Q: What does v2-sregTM give for ZnSr2F6 (I4/mmm, no. 139)?
A: The hole mass (harmonic mean over directions) is 1.228 m_e.

Q: What does AM05 give for ScYO4 (Cm, no. 8)?
A: The hole mass (harmonic mean over directions) is 1.889 m_e.

Task: estimate the r²SCAN result for CuYS2 (P-4m2) (remark: doubtful).
Answer: hole mass (harmonic mean over directions) 1.490 m_e

Q: What does r²SCAN give for Sr2NaKCl6 (R3, no. 146) (+1.5% uniaxial strain along [11-20]) (remark: doubtful)?
A: The hole mass (harmonic mean over directions) is 1.681 m_e.

Q: What does r²SCAN give for SnCdK2I6 (R3, no. 146) (-1% biaxial strain in the (0001) plane)?
A: The hole mass (harmonic mean over directions) is 0.735 m_e, the energy relative to the unstrained cell is 0.797 meV/atom and the mean in-plane stress, positive in tension is -0.275 GPa.

Task: estimate the r2SCAN+rVV10 result for BaCaMnO4 (I4mm) (+1% uniaxial strain along [001]) (remark: doubtful).
Answer: hole mass (harmonic mean over directions) 1.385 m_e

Task: estimate the r2SCAN+D3(BJ) result for InKP2S7 (C2, no. 5) (remark: doubtful).
Answer: hole mass (harmonic mean over directions) 1.384 m_e

Q: What does MS2 give for TiPbGeO5 (C2/c, no. 15)?
A: The hole mass (harmonic mean over directions) is 0.832 m_e.

Task: estimate the SCAN+rVV10 result for LuCs3F6 (Fm-3m, no. 225) (remark: doubtful).
Answer: hole mass (harmonic mean over directions) 4.431 m_e

Task: estimate the GGA-PBEsol result for LiBaSeF (P4/nmm, no. 129).
Answer: hole mass (harmonic mean over directions) 0.823 m_e, shear modulus (Hill average) 26.45 GPa, Young's modulus (Hill average) 66.29 GPa, elastic constant C11 91.10 GPa and elastic constant C12 19.84 GPa

Task: estimate the optB88-vdW result for C18H16S2 (P2_1/c, no. 14) (at 3 GPa) (remark: doubtful).
Answer: hole mass (harmonic mean over directions) 2.892 m_e

Q: What does r2SCAN+D3(BJ)-ATM give for C10H6As4Se4 (Fmmm, no. 69)?
A: The hole mass (harmonic mean over directions) is 0.664 m_e.

Task: estimate the r²SCAN result for SiSn (P3m1).
Answer: hole mass (harmonic mean over directions) 0.128 m_e

Q: What does GGA-PBEsol give for chalcopyrite SnCdP2 (I-42d, no. 122) (-2% biaxial strain in the (100) plane)?
A: The hole mass (harmonic mean over directions) is 0.093 m_e, the energy relative to the unstrained cell is 5.626 meV/atom and the mean in-plane stress, positive in tension is -1.759 GPa.

Task: estimate the r2SCAN+rVV10 result for In2O3 (Cmc2_1, no. 36) (+3% biaxial strain in the (001) plane, other dimensions held) (remark: doubtful).
Answer: hole mass (harmonic mean over directions) 2.393 m_e

Q: What does rVV10 give for PdTe2Br6 (P-1, no. 2)?
A: The hole mass (harmonic mean over directions) is 1.481 m_e, the shear modulus (Hill average) is 5.13 GPa, the Young's modulus (Hill average) is 13.83 GPa and the Poisson's ratio (Hill average) is 0.348.